## Mo(110), with half a layer of O in threefold hollows (2×1), one impact of a neutral 50 eV Ar atom, incident at 30° from the normal, on a line that passes 0.18 Å from Mo at the top and 1.82 Å from O 1.1 Å above the top, slab at 0 K
RPBE on r2SCAN geometries results
remark: not checked against measurements; one trajectory, not a mean
residual energy change ΔE (relaxed slab and departed species at rest minus unperturbed slab and free projectile): 0.37 eV

## amorphous SiO2 surface with a free OH density of 1.4 nm⁻², one impact of a neutral 5 eV F atom, incidence along the surface normal, lateral distance 0.34 Å to the O atom 0.6 Å below the top and 1.46 Å to the Si atom 1.2 Å below the top, slab temperature 0 K
PBEsol on r2SCAN geometries results
remark: not checked against measurements; one trajectory, not a mean; a learned potential made the glass
lasting ΔE: relaxed slab with F and whatever it lost, at rest, minus pristine slab and free F: -2.75 eV

## fluorinated monoclinic HfO2(-111), with 18.3 F per nm², after adding 6.1 HF per nm², one impact of a neutral 50 eV Ar atom, impinging along the normal, aimed 0.1 Å from the highest Hf, with the line 1.11 Å from an F atom 1.6 Å over the top and 1.72 Å from an F atom 1.2 Å over the top, surface at 0 K
r²SCAN results
remark: not checked against measurements; a longer run might end differently; one trajectory, not a mean
residual energy change ΔE (relaxed slab and departed species at rest minus unperturbed slab and free projectile): 3.63 eV

## clean Si0.5Ge0.5(100) with the p(2×2) buckled-dimer reconstruction, one impact of a neutral 15 eV Ar atom, incident along the normal, aimed at a point 0.1 Å from the highest Si atom, on a line that passes 0.10 Å from Si 0.9 Å below the top and 1.97 Å from Ge 3.1 Å below the top, slab at 0 K
r2SCAN+rVV10 on r2SCAN geometries results
remark: not checked against measurements; not converged with the k-mesh; one trajectory, not a mean
residual energy change ΔE (relaxed slab and departed species at rest minus unperturbed slab and free projectile): 2.02 eV

## β-Si3N4(0001) carrying 6.0 nm⁻² NH2 and 6.0 nm⁻² NH, NH2-to-F exchanged at 4.0 nm⁻², one impact of a neutral 50 eV Ar atom, incident along the normal, aimed at a point 0.1 Å from the highest Si atom, on a line that passes 0.54 Å from H 0.8 Å above the top and 0.95 Å from N at the top, slab at 0 K
r2SCAN+rVV10 on r2SCAN geometries results
remark: not checked against measurements; a longer run might end differently; one trajectory, not a mean
residual energy change ΔE (relaxed slab and departed species at rest minus unperturbed slab and free projectile): 6.27 eV

## bare Si(100), with buckled dimers (p(2×2)), one impact of a neutral 50 eV Ar atom, incident at 75° from the normal, on a line that passes 1.56 Å from Si at the top and 1.55 Å from Si 0.7 Å below the top, slab at 0 K
r2SCAN+rVV10 on r2SCAN geometries results
remark: not checked against measurements; one trajectory, not a mean; too near zero to tell its sign
residual energy change ΔE (relaxed slab and departed species at rest minus unperturbed slab and free projectile): 0.18 eV

## bare (111) face of Cu, one impact of a neutral 5 eV Cl atom, incidence along the surface normal, lateral distance 0.71 Å to one Cu at the top and 1.90 Å to another Cu at the top, slab temperature 0 K
RPBE on r2SCAN geometries results
remark: not checked against measurements; one trajectory, not a mean
lasting ΔE: relaxed slab with Cl and whatever it lost, at rest, minus pristine slab and free Cl: -2.83 eV